HISS run on diamond-cubic Ge [Fd-3m], C_Ge-S_Ge associate, spin magnetic moments of 1 and 0 μB in charge states +1 and 0, respectively (remark: such values missed their lab check) finished: emission width at 0 K (electron capture at charge +1) = 0.14 eV, emission width at 0 K (hole capture at charge 0) = 0.14 eV
DFT (r2SCAN) run on monoclinic ZrO2, Fe_Zr defect, spin magnetic moments of 5 and 4 μB in charge states -1 and -2, respectively (remark: the host also self-traps holes; such values missed their lab check) finished: emission width at 0 K (hole capture at charge -2) = 0.52 eV
hybrid DFT (HSE06) run on diamond cubic Si [Fd-3m], As on Si's site next to Zn on Si's site, net spin 1 μB at charge 0 and 0 μB at charge -1 (remark: such values missed their lab check) finished: emission width at 0 K (electron capture at charge 0) = 0.15 eV
HISS run on rhombohedral LaAlO3, V_O defect, spin magnetic moments of 0 and 1 μB in charge states +2 and +1, respectively (remark: such values missed their lab check) finished: emission width at 0 K (hole capture at charge +1) = 0.54 eV
hybrid DFT (HSE06) run on C [Fd-3m], Mg on C's site next to interstitial H, net spin 2 μB at charge +1 and 1 μB at charge 0 (remark: such values missed their lab check) finished: emission width at 0 K (electron capture at charge +1) = 0.20 eV, emission width at 0 K (hole capture at charge 0) = 0.22 eV
hybrid DFT (HSE06) run on bixbyite In2O3, N_O-V_O associate, M_tot = 1 μ_B at q = +2, M_tot = 0 μ_B at q = +1, metastable state at q = +2 (remark: one charge is never the lowest (negative U); such values missed their lab check) finished: emission width at 0 K (electron capture at charge +2) = 0.46 eV
HISS run on BN [F-43m], B_N defect, spin magnetic moments of 0 and 1 μB in charge states +2 and +1, respectively (remark: a lower electronic state was found; the spin is unsure; such values missed their lab check) finished: emission width at 0 K (electron capture at charge +2) = 0.63 eV
DFT (r2SCAN) run on ordered Hf0.5Zr0.5O2 [Pc], C_O-H_i associate, 2Hf+2Zr-coordinated O site (mean 2.19 Å), net spin polarization 1 μB in the -2 charge state and 0 μB in the -3 charge state, -2 state taken in its metastable configuration (remark: one charge is never the lowest (negative U); the host also self-traps holes; such values missed their lab check) finished: emission width at 0 K (hole capture at charge -3) = 0.47 eV
HISS run on C-type Y2O3, N_O defect, M_tot = 1 μ_B at q = +4, M_tot = 2 μ_B at q = +3, metastable state at q = +3 (remark: it has rearranged away from the named sites; one charge is never the lowest (negative U); a lower electronic state was found; the host also self-traps holes; such values missed their lab check) finished: emission width at 0 K (hole capture at charge +3) = 0.50 eV
DFT (r2SCAN) run on ZnTe [F-43m], Sb_Zn defect, spin magnetic moments of 1 and 0 μB in charge states +2 and +1, respectively (remark: one charge would lose its carrier to a band; such values missed their lab check) finished: emission width at 0 K (electron capture at charge +2) = 0.13 eV
HISS run on A-La2O3, Ge_La defect, spin magnetic moments of 0 and 1 μB in charge states -1 and -2, respectively (remark: one charge is never the lowest (negative U); one vibration describes it poorly; the host also self-traps holes; such values missed their lab check) finished: emission width at 0 K (hole capture at charge -2) = 0.42 eV
hybrid DFT (HSE06) run on anatase TiO2, Cr_Ti defect, spin magnetic moments of 1 and 2 μB in charge states +1 and 0, respectively (remark: such values missed their lab check) finished: emission width at 0 K (electron capture at charge +1) = 0.57 eV
DD-r2SCAN run on B1 MgO, Pb_Mg defect, spin magnetic moments of 0 and 1 μB in charge states +2 and +1, respectively (remark: such values missed their lab check) finished: emission width at 0 K (electron capture at charge +2) = 0.89 eV, emission width at 0 K (hole capture at charge +1) = 0.80 eV
HISS run on α-quartz SiO2 [P3221], S_O-H_i associate, M_tot = 1 μ_B at q = +2, M_tot = 0 μ_B at q = +1, metastable state at q = +1 (remark: the same atoms are lower as another defect; the pair isn't bound at some charges; such values missed their lab check) finished: emission width at 0 K (electron capture at charge +2) = 0.62 eV
DFT (r2SCAN) run on CuAu-I ordered In0.5Ga0.5As [P-4m2], Ag_Ga defect, spin magnetic moments of 0 and 1 μB in charge states 0 and -1, respectively (remark: the spin is unsure; such values missed their lab check) finished: emission width at 0 K (electron capture at charge 0) = 0.07 eV
DD-r2SCAN run on 4H-SiC [P63mc], As_Si-Cl_C associate, on the C h site and the Si h site, net spin polarization 1 μB in the +1 charge state and 0 μB in the 0 charge state (remark: depends on the cell's size; such values missed their lab check) finished: emission width at 0 K (hole capture at charge 0) = 0.49 eV
HISS run on monoclinic HfO2, S_O-V_O associate, O sites with 3 Hf ligands, mean bond length 2.08 Å, and 3 Hf ligands, mean bond length 2.08 Å, net spin moment 0 μB when the charge is 0 and 1 μB when it is -1, metastable geometry at charge 0 (remark: one charge is never the lowest (negative U); the host also self-traps holes; such values missed their lab check) finished: emission width at 0 K (hole capture at charge -1) = 0.48 eV
DFT (r2SCAN) run on wurtzite GaN [P63mc], Cd on Ga's site next to Mg on Ga's site, net spin 1 μB at charge -1 and 0 μB at charge -2 (remark: the pair isn't bound at some charges; such values missed their lab check) finished: emission width at 0 K (electron capture at charge -1) = 0.35 eV, emission width at 0 K (hole capture at charge -2) = 0.29 eV
HISS run on zinc-blende Si0.5Ge0.5, H_i-O_i associate, atomically ordered alloy, net magnetization 0 μB/cell (q = +1), 1 μB/cell (q = 0), metastable structure at q = 0 (remark: one charge is never the lowest (negative U); one charge would lose its carrier to a band; depends on the cell's size; such values missed their lab check) finished: emission width at 0 K (hole capture at charge 0) = 0.05 eV
DD-r2SCAN run on InGaZnO4 [P2/m], Si on Ga's site next to a vacancy of Ga, with its cations ordered, net spin 1 μB at charge -1 and 0 μB at charge -2, in a metastable form at charge -1 (remark: one charge is never the lowest (negative U); such values missed their lab check) finished: emission width at 0 K (electron capture at charge -1) = 0.50 eV, emission width at 0 K (hole capture at charge -2) = 0.39 eV
DFT (r2SCAN) run on β-Ga2O3 [C2/m], As on Ga's site, on the Ga site with 6 O neighbours at a mean 2.00 Å, net spin 1 μB at charge +1 and 0 μB at charge 0, in a metastable form at charge +1 (remark: one charge is never the lowest (negative U); the host also self-traps holes; such values missed their lab check) finished: emission width at 0 K (hole capture at charge 0) = 0.53 eV
DD-r2SCAN run on molybdenite (MoS2) [P63/mmc], C_S defect, spin magnetic moments of 0 and 1 μB in charge states 0 and -1, respectively (remark: such values missed their lab check) finished: emission width at 0 K (electron capture at charge 0) = 0.18 eV, emission width at 0 K (hole capture at charge -1) = 0.13 eV